scalar-relativistic PBE0 gives an isolated pair of neutral Be and Lu atoms (lowest electronic state found, classical scattering by the repulsive part of the potential, by centre-of-mass energy) (remark: not checked against measurements) a diffusion cross-section Q⁽¹⁾ at E = 100 eV of 2.38 Å², a diffusion cross-section Q⁽¹⁾ at E = 300 eV of 1.31 Å², a diffusion cross-section Q⁽¹⁾ at E = 1000 eV of 0.605 Å² and a diffusion cross-section Q⁽¹⁾ at E = 3000 eV of 0.267 Å². ωB97M-V//ωB97X-D3(BJ) gives the polar dissociation of an isolated AlF(OH)2 molecule to AlF(OH)⁺ and OH⁻ by electron impact (remark: not checked against measurements) a 0 K thermochemical limit for the reaction of 11.65 eV. ωB97M-V without VV10//ωB97X-D3(BJ) gives gaseous AlH(OH2) (name: aquahydridoaluminium) (remark: a structure keeps a stray imaginary mode) a dipole moment μ of 4.52 D. r2SCAN ΔSCF on r2SCAN+rVV10 geometries gives an N atom (in C6H19GaN3; bonded to 2 C and Ga; accepting an H bond from O) of reacted Ga(NMe2)3 (turned into C6H19GaN3 (with H from the slab, on O)) on α-cristobalite SiO2(101) surface with 4.9 single silanol groups per nm² (surface coverage 0.61 nm⁻²) (remark: not checked against measurements; other products may be lower) a core-level N 1s binding-energy shift (relative to N bonded to 2 C and Ga in gaseous Ga(NMe2)3) of 0.82 eV, an initial-state part of the N 1s shift (relative to N bonded to 2 C and Ga in gaseous Ga(NMe2)3) of 1.35 eV and a final-state (screening) part of the N 1s shift (relative to N bonded to 2 C and Ga in gaseous Ga(NMe2)3) of -0.53 eV. r2SCAN+rVV10 gives HNMe2 adsorbed on hydroxylated wurtzite ZnO(10-10), with 3.0 terminal OH, 3.0 bridging OH and 3.0 H2O per nm² (associative (non-dissociative) adsorption at 0.75 nm⁻²) a surface deformation energy of 0.69 eV, an adsorbate preparation energy of 0.03 eV, an interaction energy between the deformed adsorbate and the deformed surface of -1.51 eV and a nonlocal dispersion component of E_ads of -0.28 eV. scalar-relativistic CCSD(T) gives a pair of neutral H and Pb atoms in vacuum (collision: head-on, energy: CM frame, electronic state: lowest found) (remark: not checked against measurements) a r_min(E = 300 eV) of 0.387 angstrom, a r_min(E = 1000 eV) of 0.2304 angstrom and a r_min(E = 3000 eV) of 0.1341 angstrom. ωB97X-D3(BJ) predicts that gaseous ZnCl(OCH2CF3)⁺ (doublet, cation of: chloro(2,2,2-trifluoroethoxo)zinc) has an internuclear separation R(Zn–Cl) of 2.050 angstrom, an internuclear separation R(Zn–O) of 1.988 angstrom and an angle subtended at Zn by Cl and O of 163 degrees. ωB97M-V/SMD//B3LYP-D4 with no outer waters predicts that aqueous [Al(C6H5O)(H2O)5]²⁺ (octahedral, singlet, ligand bound by 1 phenolic O; ligand, in any protonation state: phenolate) has a partial charge on Al from IAO population analysis of 1.53 e, an intrinsic atomic orbital charge on the phenolate ligand of -0.63 e, an average IAO charge per water ligand of 0.22 e and a charge of the most positive hydrogen atom in the intrinsic atomic orbital basis of 0.456 e. rev-vdW-DF2 gives the dissociation of adsorbed C2H4 into adsorbed CH2CH and H on Ru(10-15) a dTS(C-H), breaking bond of 1.68 angstrom, a magnitude of the imaginary vibrational wavenumber at the saddle point, slab kept rigid of 813 cm-1, a transition-state net Bader charge of the adsorbate of -0.35 e and a ΔZPE‡ (forward) of -0.14 eV. ωB97X-D3(BJ) predicts that gaseous SnCl3(OPh)⁻ (doublet, anion of: trichloro(phenoxo)tin) has a zero-point energy of 2.655 eV. rev-vdW-DF2 predicts that the reaction BHN(C(CH3)(NCH3))(CH3)* → Me-amd* + BH* on Ir(111) (Me-amd: N,N'-dimethylacetamidinate) has a dTS(B-N), breaking bond of 2.09 angstrom, a magnitude of the imaginary vibrational wavenumber at the saddle point, slab kept rigid of 296 cm-1, a transition-state net Bader charge of the adsorbate of 0.14 e and a ΔZPE‡ (forward) of 0.02 eV. BEEF-vdW on rescaled rev-vdW-DF2 geometries predicts that Ga in place of one Cu atom 2.1 Å below the Cu(111) surface (remark: the same calculation in rev-vdW-DF2 missed its lab check on pure metals) has a Ga-on-Cu defect formation energy E_f (chemical potentials: gas-phase GaH3 − 3/2 H2 for Ga, elemental solid for Cu) of -1.64 eV and a segregation energy ΔE_seg referenced to a like site 4.1 Å beneath the surface (negative values favour this site) of 0.07 eV. r2SCAN meta-GGA gives the I2-type BSF on (0001) in Zr (space group P63/mmc, #194) (remark: not checked against measurements) a planar fault energy of 286 mJ/m² and an unrelaxed fault energy of 287 mJ/m². HSE06 hybrid DFT gives a Pt-on-Al substitution in alpha-Al2O3 (remark: spin-orbit coupling matters here, and is left out; less sure for a partly filled d or f shell; a charge may not be stable; the host's gap may be too narrow) a charge-state transition level (−/2−) referenced to the VBM of 6.09 eV, a charge-state transition level (−/2−) under the CBM of 2.02 eV, a charge-state transition level (2−/3−) referenced to the VBM of 6.12 eV and a charge-state transition level (2−/3−) under the CBM of 1.99 eV. DFT-LDA predicts that rutile TiO2 with 2 La for Ti and 1 O vacancy in 12 formula units (lowest arrangement found, stress-free, space group P1, the ideal rutile cell's axes a ≤ b, single domain at 0 K and fixed strain) (remark: the same calculation in r2SCAN+rVV10 missed its lab check; the rutile cell is probably only metastable; the rutile cell is partly reconstructed; the rutile cell can't hold a distortion that may lower it; the cell is polar, so this may be a frozen ferroelectric's response; undoped rutile TiO2 comes out much too soft) has an average total (electronic + ionic) dielectric constant of 46.4, a zero-frequency relative permittivity along a of 38.0, a total (electronic + ionic) dielectric constant along b of 59.9 and a zero-frequency relative permittivity for E ∥ c of 41.4. optB88-vdW//rev-vdW-DF2 gives decomposition of adsorbed CH2CO to adsorbed CH2 and adsorbed CO on the Mo(111) surface (remark: the same calculation in rev-vdW-DF2 missed its lab check) a forward barrier Ea,fwd, referenced to the adsorbed reactant of 0.67 eV and a transition-state energy relative to the gas-phase reactant of -2.01 eV.